First-principles data

Crystal & Space group & Case & Method & Remark & Result \\
\hline
gas-phase reaction CaMe2 → CaMe + Me & - & - & ωB97M(2)//PBE0-D3(BJ) & not checked against measurements & bond dissociation enthalpy at 298 K 202.3 kJ/mol \\
Al & Fm$\bar{3}$m & Si_Al-H_i pair, 108-site supercell, pair separation 3.29 Å, 3 common host neighbors, H coordinated by 6 Al & PBEsol on rescaled r2SCAN geometries & not checked against measurements; takes r2SCAN's k-mesh correction, which is too large for this functional & binding energy (positive if they attract) -0.074 eV \\
the Σ59 (553)[1-10] symmetric tilt grain boundary in CsCl-type NiAl & - & - & GGA-PBEsol & not checked against measurements & work of separation 3.38 J/m² \\
Zn$_{5}$La & P6/mmm & at the r2SCAN equilibrium geometry & PBEsol + Boltzmann transport with a constant relaxation time & the same calculation in r2SCAN missed its lab check on Hall coefficients for a constant mean free path & ordinary weak-field Hall coefficient at 295 K (negative if electron-like) (field along a) 3.20 ×10⁻¹⁰ m³/C; ordinary weak-field Hall coefficient at 295 K (negative if electron-like) (field along c) 7.57 ×10⁻¹⁰ m³/C; ordinary weak-field Hall coefficient at 295 K (negative if electron-like) (averaged over directions) 4.66 ×10⁻¹⁰ m³/C \\